DFT results

1. substrate-free Hf0.5Zr0.5O2 film with a thickness of 6 cation layers, cut parallel to the (001) plane of the polar Pca21 crystal, polar axis c, Hf and Zr in alternate planes, with 1 × (O added as a peroxide) on each face per 26 Å² cell, faces named by its polarization as cut: LDA on r²SCAN+rVV10 geometries (remark: not checked against measurements; the film left that phase as it relaxed, and what it became depends on the search) excess energy per surface area (mean of both faces, relative to the crystal and free O2 at 0 K) 1.547 J/m², energy relative to the bulk monoclinic (P21/c) phase and free O2 at 0 K 469.4 meV per cation, vacuum level at the polarization's positive face minus that at its negative face 0.00 eV
2. HfO2/SiO2 (Al-doped) on Si(001), O atom (bonded to 1 Si at 1.63 Å and 2 Hf at 2.20 to 2.24 Å; 0.6 Å into the amorphous SiO2 from the SiO2/HfO2 interface nearest the channel's lower face) in a stack: PBEsol ΔSCF on HSE06 geometries (remark: atoms' shifts narrowly missed their lab check; one small model of the interface) core-level O 1s binding-energy shift (relative to the mean line inside the amorphous SiO2 on the channel's upper face) -0.31 eV, initial-state part of the O 1s shift (relative to the mean line inside the amorphous SiO2 on the channel's upper face) 0.43 eV, final-state (screening) part of the O 1s shift (relative to the mean line inside the amorphous SiO2 on the channel's upper face) -0.74 eV
3. gas-phase dissociative ionization e⁻ + AlCl2(OMe) → AlCl(OMe) + Cl⁺ + 2 e⁻: r²SCAN-D4//ωB97X-D3(BJ) (remark: not checked against measurements) thermochemical threshold energy at 0 K 17.97 eV
4. dissociation of adsorbed C2H2 into 2 adsorbed CH on Ru/Si-terminated CsCl-type RuSi(110): rev-vdW-DF2 (remark: not checked against measurements) reaction energy (each species adsorbed separately) 0.45 eV
5. CoH(PF3)4(ads) on CoSi(100) with Co/Si termination: detailed balance with unit sticking on optB88-vdW//rev-vdW-DF2 (remark: the same calculation in rev-vdW-DF2 missed its lab check on binding energies) log10 of the desorption rate constant in s⁻¹ (200 °C) 7.7, log10 of the desorption rate constant in s⁻¹ (300 °C) 9.4, log10 of the desorption rate constant in s⁻¹ (400 °C) 10.5
6. gas-phase dissociative electron attachment e⁻ + SnMe2(vinyl) → SnMe2 + C2H3⁻: PBE0-D3(BJ)//ωB97X-D3(BJ) (remark: not checked against measurements) thermochemical threshold energy at 0 K 1.51 eV
7. T-phase (P42/nmc) ZrO2 (100) film with 8 layers of metal ions and vacuum on both sides, each surface loses 1 O per 37 Å² cell and gains 2 F per O lost, hkl referred to a 3.6 × 3.6 × 5.2 Å cell: r²SCAN+rVV10 (remark: not checked against measurements; it may have no barrier to the lower form; only metastable) mean bond length in cation layer 1 (counted from the surface, mean of both faces) 2.083 Å, mean bond length in cation layer 2 (counted from the surface, mean of both faces) 2.163 Å, mean bond length in cation layer 3 (counted from the surface, mean of both faces) 2.147 Å, mean bond length in cation layer 4 (counted from the surface, mean of both faces) 2.154 Å
8. gas-phase reaction Rh(thd)3 → Rh(thd)2 + thd, thd: 2,2,6,6-tetramethyl-3,5-heptanedionato: a collision-limit estimate on r²SCAN-D4//PBE0-D3(BJ) (remark: not checked against measurements) log10 of an upper bound on the high-pressure rate constant in s⁻¹ (200 °C) -12.7, log10 of an upper bound on the high-pressure rate constant in s⁻¹ (300 °C) -6.4, log10 of an upper bound on the high-pressure rate constant in s⁻¹ (400 °C) -2.0
9. a-In-Zn-O (cation ratio In:Zn = 1:2), In atom (neighbours O at 2.03, 2.08 and 2.13 Å; nearest metal Zn at 2.66 Å; 3.22 Å from the defect) with the most spin in its sphere at an O vacancy holding one H (charge 0; as H on metal; the missing O was bonded to 3 Zn; nearest metals Zn at 1.6 Å, Zn at 1.7 Å, Zn at 2.8 Å, Zn at 3.1 Å and In at 3.2 Å): HSE06 on r²SCAN geometries (remark: a learned potential made the glass; this form is never the stable one in HSE06) net s spin on the atom (in its PAW sphere) 0.077 electrons, net p spin on the atom (in its PAW sphere) 0.086 electrons, net d spin on the atom (in its PAW sphere) 0.015 electrons
10. Cl⁺ fragment ion production via e⁻ + LaCl3(AsH3) → LaCl2(AsH3) + Cl⁺ + 2e⁻ in the gas phase: PBE0-D3(BJ)//ωB97X-D3(BJ) (remark: not checked against measurements) thermochemical threshold energy at 0 K 18.38 eV
11. inward hopping of F at the Si termination of CoSi2(111), 2.0 F atoms per nm², from the lowest-energy adsorption site to the lowest-energy subsurface site at depth ≤ 2.58 Å: r²SCAN+rVV10 + harmonic transition-state theory on rescaled rev-vdW-DF2 geometries and vibrations (remark: not checked against measurements; the thin clean slab is slightly more stable with its upper planes slid; the saddle leads to a state with a displaced host atom) log10 of the rate constant in s⁻¹ (200 °C) -39.5, log10 of the rate constant in s⁻¹ (300 °C) -30.5, log10 of the rate constant in s⁻¹ (400 °C) -24.2
12. gaseous CuHF⁻, singlet, anion of: fluorohydridocopper: ωB97X-D3(BJ) Hirshfeld charge on the Cu atom -0.10 e, Hirshfeld charge on the H atom -0.33 e, Hirshfeld charge on the F atom -0.56 e
13. Rh [Fm-3m], Se on Rh's site at the coherent twin boundary on (111): DFT (r2SCAN) (remark: not checked against measurements) segregation energy (on the site nearest the fault plane, negative if bound) -0.093 eV
14. AlH2F on Al-terminated RuAl(100): optB88-vdW//rev-vdW-DF2 (remark: the same calculation in rev-vdW-DF2 missed its lab check on binding energies) harmonic free energy of adsorption at 10 Pa (200 °C) -1.03 eV, harmonic free energy of adsorption at 10 Pa (300 °C) -0.76 eV, harmonic free energy of adsorption at 10 Pa (400 °C) -0.50 eV
15. InGaZnO4 (amorphous), Zn atom (bonded to 3 O at 1.88 to 1.89 Å), undefected host, quenched structure no. 3: LAK on r²SCAN geometries (remark: such values missed their lab check; a learned potential made the glass) quadrupole coupling C_Q of ⁶⁷Zn 53.1 MHz
16. a-Ga-Zn-O (cation ratio Ga:Zn = 1:1), Zn atom (neighbours O at 1.95, 1.99 and 2.05 Å; nearest metal Ga at 2.67 Å; 1.63 Å from the defect) with the most spin in its sphere at an O vacancy (charge +1; the missing O was bonded to 1 Ga and 2 Zn; nearest metals Ga at 1.6 Å, Zn at 1.6 Å, Zn at 2.5 Å, Ga at 3.3 Å and Ga at 3.3 Å): LAK on r²SCAN geometries (remark: a learned potential made the glass; this form is never the stable one in HSE06) net s spin on the atom (in its PAW sphere) 0.087 electrons, net p spin on the atom (in its PAW sphere) 0.070 electrons, net d spin on the atom (in its PAW sphere) -0.001 electrons